Simulation summary

At the harmonic transition-state theory on optB88-vdW//rev-vdW-DF2 level, the reaction CH3NH* → CH2NH* + H* on Si-terminated Mo3Si(110) (remark: the same calculation in rev-vdW-DF2 missed its lab check on barriers) shows a base-10 logarithm of the forward reaction rate constant in s⁻¹ at 200 °C of 1.7, a base-10 logarithm of the forward reaction rate constant in s⁻¹ at 300 °C of 3.6, a base-10 logarithm of the forward reaction rate constant in s⁻¹ at 400 °C of 4.9 and a log10 of the reverse rate constant in s⁻¹ at 300 °C, per site at unit coverages of 9.6.
At the harmonic transition-state theory on rev-vdW-DF2 level, the elementary step Mo(CH₃)F₄* + H* → MoF₄* + CH₄* on Mo(110) (remark: this method missed its lab check on barriers; only an estimate, as no saddle converged) shows a 200 °C forward rate constant per site at unit coverages, log10(k/s⁻¹) of 0.6, a 300 °C forward rate constant per site at unit coverages, log10(k/s⁻¹) of 2.8, a 400 °C forward rate constant per site at unit coverages, log10(k/s⁻¹) of 4.4 and a log10 of the reverse rate constant in s⁻¹ at 300 °C, per site at unit coverages of -0.4.
At the harmonic transition-state theory on RPBE//rev-vdW-DF2 level, the surface reaction cyclo[CH₂CH₂CH₂CH₂CH₂CH](ads) → cyclo[CH₂CH₂CH₂CH₂CHCH](ads) + H(ads) on Ru(101̄1) shows a base-10 logarithm of the forward reaction rate constant in s⁻¹ at 200 °C of 12.1, a base-10 logarithm of the forward reaction rate constant in s⁻¹ at 300 °C of 12.3, a base-10 logarithm of the forward reaction rate constant in s⁻¹ at 400 °C of 12.5 and a log10 of the reverse rate constant in s⁻¹ at 300 °C, per site at unit coverages of 5.8.
According to harmonic transition-state theory on RPBE//rev-vdW-DF2, COH(ads) → CO(ads) + H(ads) on the Co(0001) surface has a base-10 logarithm of the forward reaction rate constant in s⁻¹ at 200 °C of 2.7, a base-10 logarithm of the forward reaction rate constant in s⁻¹ at 300 °C of 4.5, a base-10 logarithm of the forward reaction rate constant in s⁻¹ at 400 °C of 5.7 and a log10 of the reverse rate constant in s⁻¹ at 300 °C, per site at unit coverages of -4.3.
At the harmonic transition-state theory on optB88-vdW//rev-vdW-DF2 level, the reaction of adsorbed AlH(CH₃)₂ with adsorbed TiCl₄ to give adsorbed AlH(CH₃)₂Cl and adsorbed TiCl₃ on Al-terminated γ-TiAl(110) (remark: the same calculation in rev-vdW-DF2 missed its lab check on barriers) shows a 200 °C forward rate constant per site at unit coverages, log10(k/s⁻¹) of 5.6, a 300 °C forward rate constant per site at unit coverages, log10(k/s⁻¹) of 7.1 and a 400 °C forward rate constant per site at unit coverages, log10(k/s⁻¹) of 8.1.
According to harmonic transition-state theory on RPBE//rev-vdW-DF2, the decomposition of adsorbed CH₂N to adsorbed HCN and adsorbed H on the silicon-terminated (101̄1) face of hexagonal MoSi₂ has a base-10 logarithm of the forward reaction rate constant in s⁻¹ at 200 °C of 5.3, a base-10 logarithm of the forward reaction rate constant in s⁻¹ at 300 °C of 6.7, a base-10 logarithm of the forward reaction rate constant in s⁻¹ at 400 °C of 7.7 and a log10 of the reverse rate constant in s⁻¹ at 300 °C, per site at unit coverages of 5.0.
According to harmonic transition-state theory on r²SCAN+rVV10//rev-vdW-DF2, the reaction TiCl4* + H* → TiCl3* + HCl* on Si/Ti-terminated C54-TiSi2(131) (axes a < b < c) (remark: the same calculation in rev-vdW-DF2 missed its lab check on barriers; only an estimate, as no saddle converged; a reactant or product has no intact minimum) has a 200 °C forward rate constant per site at unit coverages, log10(k/s⁻¹) of 0.9, a 300 °C forward rate constant per site at unit coverages, log10(k/s⁻¹) of 3.1 and a 400 °C forward rate constant per site at unit coverages, log10(k/s⁻¹) of 4.7.
According to harmonic transition-state theory on RPBE//rev-vdW-DF2, decomposition of adsorbed CCHCHCO to adsorbed CHCHC and adsorbed CO on the Rh(111) surface has a base-10 logarithm of the forward reaction rate constant in s⁻¹ at 200 °C of 6.8, a base-10 logarithm of the forward reaction rate constant in s⁻¹ at 300 °C of 8.1, a base-10 logarithm of the forward reaction rate constant in s⁻¹ at 400 °C of 9.0 and a log10 of the reverse rate constant in s⁻¹ at 300 °C, per site at unit coverages of 1.9.
According to harmonic transition-state theory on rev-vdW-DF2, decomposition of adsorbed Al(CH₃)₂Cl₂ to adsorbed Al(CH₃)Cl₂ and adsorbed CH₃ on Al/Ni-terminated NiAl(110) (remark: this method missed its lab check on barriers; an earlier saddle may be higher; only an estimate, as no saddle converged) has a base-10 logarithm of the forward reaction rate constant in s⁻¹ at 200 °C of 2.5, a base-10 logarithm of the forward reaction rate constant in s⁻¹ at 300 °C of 4.2, a base-10 logarithm of the forward reaction rate constant in s⁻¹ at 400 °C of 5.3 and a log10 of the reverse rate constant in s⁻¹ at 300 °C, per site at unit coverages of 2.5.
According to harmonic transition-state theory on r²SCAN+rVV10//rev-vdW-DF2, the cyclo[CH(SiI₃)CHCHCHCH](a) → Cp(a) + SiI₃(a) step on a NiSi₂(111) slab with Si termination (remark: the same calculation in rev-vdW-DF2 missed its lab check on barriers; a lower path, on which other bonds change too, may exist) has a base-10 logarithm of the forward reaction rate constant in s⁻¹ at 200 °C of -3.8, a base-10 logarithm of the forward reaction rate constant in s⁻¹ at 300 °C of -0.5, a base-10 logarithm of the forward reaction rate constant in s⁻¹ at 400 °C of 1.8, a log10 of the reverse rate constant in s⁻¹ at 300 °C, per site at unit coverages of -5.1 and a log10 γ at 300 °C, γ = reaction probability per gas-surface collision of -4.8.
According to harmonic transition-state theory on r²SCAN+rVV10//rev-vdW-DF2, the reaction C2H5* → CH3CH* + H* on Si-terminated tetragonal WSi2(112) (remark: the same calculation in rev-vdW-DF2 missed its lab check on barriers; the barrier may be too low, as DFT didn't follow the whole path) has a base-10 logarithm of the forward reaction rate constant in s⁻¹ at 200 °C of -2.6, a base-10 logarithm of the forward reaction rate constant in s⁻¹ at 300 °C of 0.0 and a base-10 logarithm of the forward reaction rate constant in s⁻¹ at 400 °C of 1.9.
According to harmonic transition-state theory on r²SCAN+rVV10//rev-vdW-DF2, NbI₂* → NbI* + I* on the Si-terminated NbSi₂(101̄2) surface (remark: the same calculation in rev-vdW-DF2 missed its lab check on barriers; the surface itself rearranges) has a base-10 logarithm of the forward reaction rate constant in s⁻¹ at 200 °C of 9.2, a base-10 logarithm of the forward reaction rate constant in s⁻¹ at 300 °C of 9.8 and a base-10 logarithm of the forward reaction rate constant in s⁻¹ at 400 °C of 10.2.